ScRe3N6 (#182) was studied in DFT (r2SCAN), where its magnetic moment per atom equals 0.00 Bohr magnetons per atom.

Within hybrid DFT (HSE06), Ga27As25N2 (P1) is found to have a magnetic moment per atom of 0.00 Bohr magnetons per atom.

vanadium pentoxide (V2O5) (#11) was studied in r2SCAN+rVV10, where its magnetic moment per atom equals 0.00 Bohr magnetons per atom.

LaY2TaO7 (#63) was studied in hybrid DFT (HSE06), where its magnetic moment per atom equals 0.00 Bohr magnetons per atom.

Within r2SCAN+U, Ti2O3 (Fddd) is found to have a magnetic moment per atom of 0.00 Bohr magnetons per atom.

Within r2SCAN+U, TiWO5 (#63) is found to have a magnetic moment per atom of 0.00 Bohr magnetons per atom.

Nb2AuB3 (Cmcm) was studied in DFT (r2SCAN), where its magnetic moment per atom equals 0.00 Bohr magnetons per atom.

ruthenium monosilicide (RuSi) (#62) was studied in DFT (r2SCAN), where its magnetic moment per atom equals 0.00 Bohr magnetons per atom.

Within r2SCAN+rVV10, AgP3O8 (#2) is found to have a magnetic moment per atom of 0.00 Bohr magnetons per atom.

W7Tc2Si (#123) was studied in DFT (r2SCAN), where its magnetic moment per atom equals 0.00 Bohr magnetons per atom.

MgBe3Se3S (#6) was studied in r2SCAN+rVV10, where its magnetic moment per atom equals 0.00 Bohr magnetons per atom.

Gd3ZrO5N (#36) was studied in hybrid DFT (HSE06) (remark: the magnetic order is undecided), where its magnetic moment per atom equals 0.00 Bohr magnetons per atom.